First-principles data

Within binary-encounter-Bethe (BEB) theory on G0W0 levels//ωB97X-D3(BJ), gaseous CoCp(CO)(OH2) (name: aqua(carbonyl)(cyclopentadienyl)cobalt) (remark: not checked against measurements; a ground state's spin is unsure) is found to have a total electron-impact ionization cross section at 8 eV of 0.220 Å², a total electron-impact ionization cross section at 10 eV of 1.04 Å², a total electron-impact ionization cross section at 12 eV of 1.97 Å², a total electron-impact ionization cross section at 15 eV of 3.87 Å², a total electron-impact ionization cross section at 20 eV of 7.96 Å² and a total electron-impact ionization cross section at 30 eV of 14.4 Å².

Within r2SCAN+rVV10, the reaction N-SiHCl2* + NH2 → N-SiCl2* + NH3 (hydrogen abstraction by a radical; following N-H* + SiHCl3 → N-SiHCl2* + HCl; the grafted Si is bonded to one NH of the surface) on β-Si3N4(0001) with 6.0 NH2 and 6.0 NH per nm² (1.50 nm² cell) (remark: no other adsorption site was searched) is found to have a zero-point correction to the adsorption energy before reaction of 0.04 eV.

Within HSE06 hybrid DFT, Hf on Cd's site in zinc-blende CdTe (F-43m) (remark: a further charge may be stable) is found to have a highest stable charge of 2 e and a lowest stable charge of 0.00 e.

One He atom in amorphous Sc2O3 (at one cell's bottleneck, in a ring of 4 Sc and 4 O atoms, centred 1.5 Å from the nearest atom of the undisturbed glass, closest contact He to O 2.04 Å) was studied in r2SCAN+rVV10 (remark: a learned potential made the glass), where its length of the hop over the barrier equals 4.9 Å, its largest net move of an atom of the glass in the hop over the barrier equals 0.3 Å, its barrier of that single hop from its shallower side (at coarser settings) equals 0.84 eV and its barrier of that single hop from its deeper side (at coarser settings) equals 0.90 eV.

Within r2SCAN+rVV10, the reaction Si-O + H2 → Si-H + H-O of one molecule with one Si-O bond in densified amorphous SiO2 (at one 1.65 Å bond picked for a low transition state, with the attacked Si bonded to 4 O, and the leaving O to 2 Si at an angle of 123° to the bond, with the molecule beside it, before it reacts) (remark: the glass is a bond-switching model) is found to have a Bader charge of the attacked Si of 3.26 e, a Bader charge of the leaving O of -1.62 e, a Bader charge of the molecule's attacking H of -0.02 e and a Bader charge of the transferred H of 0.02 e.

Within TASK on r2SCAN geometries, cubic BN (F-43m) with O on 3.12% of the N sites (2.7×10²¹ cm⁻³) (periodic array of neutral dopants, at the undoped r2SCAN lattice, no spin-orbit coupling) (remark: not checked against measurements) is found to have a shift of the valence band edge on doping (aligned at the host's cores) of -0.132 eV, a spectral weight kept by the valence band edge of 99 %, a share of the valence band edge on O of 1.6 %, a shift of the conduction band edge on doping (aligned at the host's cores) of -0.159 eV, a spectral weight kept by the conduction band edge of 98 % and a share of the conduction band edge on O of 2.3 %.

ZrO2:Ce (Pca2₁, Ce on 12.5% of cation sites) (ε_xx = ε_yy = 0% referred to the polar phase's (001) plane, this phase's own lowest-energy orientation, one SQS realization, Zr28Ce4O64) was studied in DFT (PBEsol) (remark: not checked against measurements), where its shortest edge of the pseudocubic cell equals 5.102 Å, its middle edge of the pseudocubic cell equals 5.129 Å and its longest edge of the pseudocubic cell equals 5.290 Å.

Within HSE06 hybrid DFT, a Si dangling bond (backed by three Si, a centre of the Pb family) near the interface of model 2 of the SiO2/Si(001) interface (1.2 Å into the Si from interface 2, total charge 0, reaction: Si• + H2 → Si-H + H) (remark: one path at one site in one model; this method missed its lab check) is found to have a reaction energy from separated reactants to separated products of 1.13 eV.

Tc_Ti in rutile (TiO2) (M_tot = 2 μ_B at q = +1, M_tot = 3 μ_B at q = 0) was studied in DD-r2SCAN (remark: depends on the cell's size), where its transition level above valence band (+1/0) equals 1.43 eV and its transition level below conduction band (+1/0) equals 2.05 eV.

Within HSE06 on r2SCAN geometries, the P-4m2 phase of Si3Ge with lead substituted for 2.08% of its silicon atoms (7.5×10²⁰ dopants per cm³) (ordered alloy host, neutral dopants in a periodic supercell, site with 2 Si and 2 Ge neighbors, lattice fixed at undoped r2SCAN values, C_2v site, without spin-orbit coupling) (remark: not checked against measurements) is found to have a computed band gap of the undoped host of 0.908 eV.

Within G0W0@ωB97X-D3(BJ)//ωB97X-D3(BJ), gaseous InMe(Me-amd) (name: (N,N'-dimethylacetamidinato)(methyl)indium) (remark: not checked against measurements) is found to have a binding energy of occupied level 19 (counted from the highest, with levels of like energy grouped) of 22.6 eV, a binding energy of occupied level 20 (counted from the highest, with levels of like energy grouped) of 23.2 eV, a binding energy of occupied level 21 (counted from the highest, with levels of like energy grouped) of 23.3 eV, a binding energy of occupied level 22 (counted from the highest, with levels of like energy grouped) of 23.4 eV, a binding energy of occupied level 23 (counted from the highest, with levels of like energy grouped) of 23.7 eV and a binding energy of occupied level 24 (counted from the highest, with levels of like energy grouped) of 26.4 eV.

Within rev-vdW-DF2, Hf(HF)NF3 adsorbed on the Hf/N termination of HfN(100) is found to have a net Bader charge on the adsorbate of -1.46 e, a work function change on adsorption (one adsorbate per 1.03 nm²) of 0.75 eV and a highest harmonic wavenumber of the adsorbate of 2589 cm-1.